DFT results

[harmonic transition-state theory on rev-vdW-DF2] the reaction CN* → C* + N* on Si-terminated C49-TiSi2(021) (axes a < c < b) (remark: this method missed its lab check on barriers): log10(kf/s⁻¹) at 200 °C = 6.3, log10(kf/s⁻¹) at 300 °C = 7.5, log10(kf/s⁻¹) at 400 °C = 8.4, common logarithm of the rate constant of the back reaction in s⁻¹ per site, at 300 °C and unit coverages = -4.3
[r²SCAN+rVV10] individual Ru atom on a free-standing 1H-MoS2 membrane with a hole of one Mo atom and the six S atoms bonded to it (remark: this method missed its lab check; includes a lasting relaxation of the sheet; the empty opening is metastable): E_bind at the most favourable binding site, free-atom reference, positive when bound = 6.89 eV, energy at the most stable site relative to bulk Ru = -0.22 eV, energy change from an adatom on the pristine sheet to the most stable site = -4.04 eV
[HSE06] substitutional P on the Se site in freestanding 1T-HfSe2 monolayer (remark: such values missed their lab check): (2+/1+) level relative to the valence band maximum = -0.41 eV, (2+/1+) level's depth below the conduction band minimum = 1.77 eV, ε(+2/+1) − E_vac = -6.54 eV, (1+/1-) level relative to the valence band maximum = 0.24 eV, (1+/1-) level's depth below the conduction band minimum = 1.12 eV, ε(+1/-1) − E_vac = -5.90 eV
[LC-ωPBE-D3(BJ)/SMD//B3LYP-D4] the aqueous cleavage of the Si-O bond of Si(OH)2F-OSiH3 (a cluster model of SiO2) by OH⁻, 2 further explicit waters, etchant at 1 mol/L, associative path (remark: this method missed its lab check): free energy of the pre-reaction complex with respect to the isolated reactants at 25 °C = -32.6 kJ mol⁻¹, ΔG‡(TS1) vs. separated reactants (Si–O formation, 25 °C) = 25.7 kJ mol⁻¹, ΔG of the adduct intermediate with respect to the separate reactants at 25 °C = -35.4 kJ mol⁻¹, ΔG of TS2 vs. separated reactants (Si–O cleavage, 25 °C) = -2.3 kJ mol⁻¹, Gibbs free energy of the product complex relative to the separated reactants at 25 °C = -26.5 kJ mol⁻¹
[PBEsol] rhodium aluminide (RhAl) [Pm-3m], chlorine atoms randomly occupying rhodium lattice sites, 2.8 per 100 lattice sites, or 6% of the Rh sites (remark: many defects may have changed form on relaxing): typical dNN(Cl–Cl) = 4.88 Å, typical separation of Cl from its nearest Rh neighbour = 2.55 Å, typical separation of Cl from its nearest Al neighbour = 2.39 Å, typical dNN(Rh–Rh) = 2.95 Å, typical separation of Rh from its nearest Al neighbour = 2.53 Å, typical dNN(Al–Al) = 2.94 Å
[r²SCAN+rVV10] borophosphosilicate glass with a 3:2:14 molar ratio of boron to phosphorus to silicon (model composition Si28B6P4O75), one Xe atom, at one cell's lowest site, centred 2.97 Å from the nearest atom of the undisturbed glass, closest contact Xe to O 3.24 Å, at rest (remark: the glass is a bond-switching model): highest harmonic vibrational wavenumber of the guest in the rigid glass = 80 cm^-1, 2nd highest guest harmonic frequency in the frozen-host approximation = 40 cm^-1, 3rd highest harmonic eigenfrequency of the guest with the glass immobilised = 30 cm^-1
[rev-vdW-DF2] the reaction Ti(Cp)* → Ti(cyclo[CCHCHCHCH])* + H* on N/Ti-terminated TiN(100): transition-state C–H bond length for the bond being broken = 1.63 Å, rigid-slab imaginary frequency at the first-order saddle point, given as a positive number = 1198 cm^-1, Bader charge on the adsorbate in the transition state (net) = 0.32 e, ΔZPE‡ (forward) = -0.16 eV
[r²SCAN ΔSCF on r²SCAN+rVV10 geometries] HfO2(-111) (monoclinic, hydroxylated, 2.3 terminal OH nm⁻² + 2.3 bridging OH nm⁻²), surface O atom (bonded to H and Hf, and to Hf of the adsorbate; donating an H bond to O; 0.3 Å above the adsorbate-free surface's top heavy atom) beside intact adsorbed HfCl4, coverage 0.76 per nm² (remark: its lab check passed, but had no case like this; partly dissociated, with a bond stretched by over 18%; at best metastable, as a reacted form is lower; a bond of the surface opens): O 1s XPS binding energy referred to the vacuum level of the surface before adsorption and calibrated to a single measured peak = 536.39 eV, ΔEB(O 1s) relative to the substrate line = 1.18 eV, O 1s BE shift from the substrate line (initial-state part only) = 0.34 eV, O 1s core-level shift from the substrate line (final-state part only) = 0.84 eV